First-principles data

compound, system, method, remark, "trap energy E_T − E_V for the 0/-1 transition, with respect to the a-InGaZn4O7 valence band [eV]"
N interstitial near the amorphous HfO2/amorphous InGaZn4O7 interface, "0.6 Å into the amorphous HfO2 from interface 2, bonded to 3 O at charge +5, bonded to 1 Hf + 1 In + 1 O + 1 Zn at charge -1", TASK, one site in one model; a metastable level in HSE06; includes a wider rearrangement of the stack; the defect moves or rebonds away from this site; not converged with the cell's size; the same calculation in HSE06 missed its lab check, 1.52